* gaseous Fe(triaz)2, triaz: 1,3-diisopropyltriazenido: r2SCAN-D4//PBE0-D3(BJ) E(triplet) − E(quintet) 19.6 kJ mol⁻¹
* gaseous Fe(OAc)2: PBE0-D3(BJ) E(triplet) − E(quintet) 60.2 kJ mol⁻¹
* gaseous Co(mmp)3, mmp: 1-methoxy-2-methyl-2-propoxo: ωB97M(2)//PBE0-D3(BJ) (remark: a ground state's spin is unsure) E(triplet) − E(quintet) -17.6 kJ mol⁻¹, energy of the broken-symmetry singlet relative to the quintet -20.9 kJ/mol
* gaseous Co(dmamp)3, dmamp: 1-dimethylamino-2-methyl-2-propoxo: ωB97M(2)//PBE0-D3(BJ) (remark: a ground state's spin is unsure) E(triplet) − E(quintet) -26.0 kJ mol⁻¹, energy of the broken-symmetry singlet relative to the quintet 17.1 kJ/mol
* gaseous Fe(Me-amd)2, Me-amd: N,N'-dimethylacetamidinato: ωB97M-V//PBE0-D3(BJ) (remark: a ground state's spin is unsure) E(triplet) − E(quintet) 15.2 kJ mol⁻¹, energy of the broken-symmetry singlet relative to the quintet 73.2 kJ/mol
* gaseous Fe(thd)2, thd: 2,2,6,6-tetramethyl-3,5-heptanedionato: ωB97M-V//PBE0-D3(BJ) E(triplet) − E(quintet) 51.7 kJ mol⁻¹
* gaseous Fe(mmp)2, mmp: 1-methoxy-2-methyl-2-propoxo: ωB97M-V//PBE0-D3(BJ) E(triplet) − E(quintet) 36.5 kJ mol⁻¹
* gaseous Fe(tfac)2, tfac: trifluoroacetylacetonato: PBE0-D3(BJ) E(triplet) − E(quintet) 73.3 kJ mol⁻¹
* gaseous WCl2: PBE0-D3(BJ) (remark: a ground state's spin is unsure) E(triplet) − E(quintet) 47.4 kJ mol⁻¹, energy of the broken-symmetry singlet relative to the quintet 70.6 kJ/mol
* gaseous Fe(acnac)2, acnac: 4-methylamino-3-penten-2-onato: PBE0-D3(BJ) E(triplet) − E(quintet) 57.0 kJ mol⁻¹